Computed values

With DD-r²SCAN, we obtain for a missing carbon atom complexed with titanium on the silicon site in 4H-SiC (P63mc, #186) (C_h–Si_k site pair, total magnetization 1 μ_B (q = -1) and 0 μ_B (q = -2)) (remark: such values missed their lab check) an emission width at 0 K (hole capture at charge -2) of 0.39 eV.
Calculations on copper on the hafnium site in baddeleyite-type HfO2 (spin magnetic moments of 1 and 0 μB in charge states -2 and -3, respectively) with r2SCAN (remark: the host also self-traps holes; such values missed their lab check) yield an emission width at 0 K (hole capture at charge -3) of 0.50 eV.
Calculations on silver on the silicon site in beta-Si3N4 (spin magnetic moments of 3 and 2 μB in charge states 0 and -1, respectively) with HISS (remark: such values missed their lab check) yield an emission width at 0 K (electron capture at charge 0) of 0.63 eV.